Computed values

[HSE06] Si2C3 (I-4m2), +1.2% uniaxial strain along [001]: calculated band gap = 2.00 eV
[revTPSS] TiZrN2 (P-6m2), +3% biaxial strain in the (10-10) plane: calculated band gap = 0.00 eV